First-principles data

Within r2SCAN meta-GGA, FeMn2Si (F-43m) is found to have a mass per unit volume of 7.13 g/cc, an energy relative to competing phases of 53 meV per atom, an atomisation energy per atom of 4.17 eV per atom and a DOS(EF) of 0.39 per eV per atom.
Na2ZnGeO4 (Pc) was studied in a photodiode's simulation (drift-diffusion, with HSE06's gap and AMSET on r2SCAN's bands), where its η × f_3dB equals 0.00 GHz.
Within r2SCAN+rVV10, Y3RbTe4 (P6_3/mmc) is found to have an atomic volume of 33 Å^3/atom.
Within r2SCAN meta-GGA, NaPaO3 (Pm-3m) is found to have a calculated band-gap energy of 3.3 eV.
Sc2O2Se (P-3m1) was studied in r2SCAN meta-GGA, where its net magnetization equals 0.0 μB per atom.
Within r2SCAN meta-GGA, YScO4 (C2/m) is found to have a κph,a (300 K, r2SCAN BTE) of 14.62 W/mK, a κph(300 K) parallel to b from the Peierls–Boltzmann equation at the r²SCAN level of 13.60 W/mK, a c-axis lattice thermal conductivity at 300 K from the Boltzmann transport equation with r2SCAN of 10.32 W/mK, a phonon mean-free-path at a normalised accumulated thermal conductivity of 0.5 at 300 K (Peierls–Boltzmann equation, r²SCAN) of 28.7 nm, an isotopically pure average lattice thermal conductivity at 300 K (r2SCAN, BTE) of 12.84 W/mK and a four-phonon scattering rate of heat-carrying phonons normalized to their total rate at 300 K (Boltzmann equation, r2SCAN functional) of 3.2 %.
V2NiO6 (C2/c) was studied in r2SCAN+U, where its phonon mean free path at 50% cumulative lattice thermal conductivity at 300 K (BTE, r2SCAN+U) equals 5.5 nm and its 4-phonon to total scattering rate ratio τ_4ph⁻¹/τ_tot⁻¹ for heat-carrying modes (phonon BTE, r2SCAN+U, 300 K) equals 27.5 %.
SnTiSc (I4/mmm) was studied in r2SCAN meta-GGA, where its shear modulus equals 40 GPa and its elastic modulus equals 104 GPa.